{"formula": "Y2PTe", "sg": "R-3m, rhombohedral", "xc": "r2SCAN", "phonon-limited basal-plane resistivity at room temperature [μΩ cm]": 20.40, "phonon-limited electrical resistivity ρc at room temperature [μΩ cm]": 52.04, "electron-phonon coupling constant λ": 0.305, "300 K electron mean free path [nm]": 8.380}
{"formula": "BaZnOS (barium zinc oxysulfide)", "sg": "P63mc, hexagonal", "xc": "r2SCAN+D3(BJ)", "remark": "without LO-TO splitting", "ω_max(Γ) [cm^-1]": 613}
{"formula": "Ru2RhAl3", "sg": "P4/mmm, tetragonal", "xc": "RPA@r2SCAN", "remark": "doubtful: it includes the strain energy of another functional's geometry", "formation enthalpy [eV per atom]": -0.81}
{"formula": "Mg2NiZn", "sg": "Fm-3m, cubic", "xc": "MS2", "formation enthalpy [eV per atom]": -0.05}
{"formula": "Sc4SnN2S", "sg": "P-6m2, hexagonal", "xc": "HSE06", "V/N [Å³ per atom]": 15.5}
{"formula": "ZnAgIn2Al6", "sg": "Amm2, orthorhombic", "xc": "HSEsol", "V/N [Å³ per atom]": 19.2}
{"formula": "TaNb2C2", "sg": "C2/m", "xc": "PET-MAD-S 1.6 (machine-learned potential)", "V/N [Å³ per atom]": 12.9}
{"formula": "MoCuAl", "sg": "Fmmm, orthorhombic", "xc": "PBEsol", "V/N [Å³ per atom]": 14.0}